Computed values

LDA run on Co2 Cr1 S4 (I-42m) finished: calculated band-gap energy = 0.00 eV
MACE-MPA-0 (machine-learned potential) run on Cd5 Hg1 S4 Te2 (P3m1) finished: Hill-averaged shear modulus GH = 13.17 GPa, Young's modulus (Voigt–Reuss–Hill average) = 35.76 GPa, single-crystal elastic constant C11 = 59.42 GPa, single-crystal elastic constant C12 = 35.51 GPa, single-crystal elastic constant C13 = 29.13 GPa, single-crystal elastic constant C33 = 71.71 GPa
PET-MAD-S 1.6+D3(BJ) (machine-learned potential) run on F6 Li1 Rb2 Rh1 (Fm-3m) finished: ΔEf = -2.71 eV atom⁻¹
HSE06 run on Cu4Ni2SiGeO10 (Cm), +1.5% uniaxial strain along [001] finished: magnetic moment = 0.44 μB per atom
PBEsol run on B-Ta₂O₅ (C2/c), (100) biaxial strain, ε = -1% finished: direction-averaged hole mass mh (harmonic mean) = 3.808 m_0, strain energy per atom = 2.398 meV per atom, average in-plane stress (σxx + σyy)/2 (tensile > 0) = -2.846 GPa
LDA run on Hg1 P1 Sb1 (R3m), keeping the HgAsP lattice (remark: doubtful: it relaxed to a cell whose proportions differ from the given one's by over 8%) finished: DOS near EF (about ±0.2 eV) = 0.333 states/eV per atom, avg. Fermi velocity vF = 7.111 10⁵ m/s
HSE06 run on Mg2Cu (P4/mmm) (remark: doubtful: it includes the strain energy of another functional's geometry) finished: ΔEf = 0.02 eV atom⁻¹ [experimental value: Mg2Cu (orthorhombic, Fddd): formation enthalpy = -29.5 kJ/mol (298 K)]
PBEsol run on Ba1 Cs2 F2 Sr1 Te2 (P4mm), external pressure of 1.5 GPa finished: average volume per atom = 30.0 Å^3/atom
PET-OMAD-S (machine-learned potential) run on Al6 As5 In1 P2 (Imm2) finished: average volume per atom = 22.8 Å^3/atom
HSE06 run on CuAgGa2Se4 (P1) (remark: doubtful: it includes the strain energy of another functional's geometry) finished: ΔEf = -0.54 eV atom⁻¹
r2SCAN+D3(BJ) run on Hf2 Ta1 Te6 (C2/m) finished: DOS near EF (about ±0.2 eV) = 0.414 states/eV per atom, Hill-averaged shear modulus GH = 16.69 GPa, Young's modulus (Voigt–Reuss–Hill average) = 41.85 GPa, Poisson's ratio (Voigt–Reuss–Hill average) = 0.254
vdW-DF2 run on S3 Se1 Te4 Ti4 (P3m1) (remark: doubtful) finished: DOS near EF (about ±0.4 eV) = 0.714 states/eV per atom
PBEsol run on P5 Sc1 Y4 (I4/m) finished: DOS near EF (about ±0.2 eV) = 0.122 states/eV per atom
r2SCAN run on Li2 Nb2 S1 Se3 (P3m1) finished: average volume per atom = 17.7 Å^3/atom
BEEF-vdW run on Ca1 S1 Sc1 Se1 (R3m) finished: average volume per atom = 21.9 Å^3/atom
PBEsol run on Al3Ag2Cu2 (I4mm) finished: average volume per atom = 14.6 Å^3/atom
PBEsol run on Ag1 As1 Sr1 (I4₁md) finished: DOS near EF (about ±0.2 eV) = 0.195 states/eV per atom, Hill-averaged shear modulus GH = 26.33 GPa, Young's modulus (Voigt–Reuss–Hill average) = 68.60 GPa, total-energy difference E − E_P-6m2 = 19.76 meV per atom, Poisson's ratio (Voigt–Reuss–Hill average) = 0.302, longitudinal acoustic velocity (polycrystalline average) = 3.914 km/s
LDA run on CH₇N₇O₄ (Pc), -3% (001) biaxial strain, out-of-plane dimension fixed finished: CBM effective mass = 5.31 m_0
WC run on Al4 Fe1 Ir2 (P4/mmm) finished: DOS near EF (about ±0.4 eV) = 0.357 states/eV per atom
HSE12s run on GdLa2O4Cl (P4/mmm) finished: direction-averaged hole mass mh (harmonic mean) = 1.489 m_0, largest atomic spin magnetic moment = 6.936 μB
SCAN run on L21 MnCo₂Si, (001) biaxial strain, ε = +1.6% finished: magnetic moment = 1.25 μB per atom [experimental value: unstrained MnCo2Si (L2_1, Fm-3m): saturation moment per atom = 1.2 μB]
r2SCAN+rVV10 run on B2 F8 Pb1 (P-3m1) finished: average volume per atom = 12.5 Å^3/atom
PBEsol run on Be2Cd2Se3Te (C2) finished: K0 = 60 GPa
r2SCAN run on Cd3 Se1 Te3 Zn1 (R3m) finished: CBM effective mass = 0.10 m_0